When Ti(OiPr)4 adsorbed on Mo(110), with half a layer of O in threefold hollows (2×1) (0.55 intact molecules per nm²) is calculated with r2SCAN+rVV10 (remark: at best metastable, as a reacted form is lower in r2SCAN+rVV10), the shortest adsorbate–surface O–Mo distance is 2.15 Å, the shortest adsorbate–surface Ti–O distance is 2.08 Å, the largest change in Ti–O bond distance upon adsorption is 0.201 Å, the largest change in C–O bond distance upon adsorption is 0.049 Å and the largest change in C–H bond distance upon adsorption is 0.031 Å.

We ran vdW-DF2 on hexafluoroacetylacetone (enol) adsorbed on bare β-Mo2N(001) (0.69 intact molecules per nm²) (remark: the surface is metastable, as it has a lower form) and found that its shortest adsorbate–surface O–Mo distance is 2.13 Å.